r²SCAN+rVV10 predicts that the reaction O-H* + Y(EtCp)3 → O-Y(EtCp)2* + EtCpH (first ligand exchange) on hydroxylated bixbyite Y2O3(111) with 3.1 bridging OH/nm² (1.94 nm² surface cell) has a d(H–C) at the TS (bond formed) of 1.38 Å, a d(Y–O) at the TS (bond formed) of 2.19 Å, a TS bond length of the O–H bond that is cleaved of 1.34 Å, a length of the shortest of 5 scissile Y–C bonds in the TS geometry of 2.77 Å, a TS bond length r(Y–C), longest of 5 bonds broken in the reaction of 3.93 Å and a minimum possible magnitude of the imaginary frequency at the saddle point of 1279 cm⁻¹.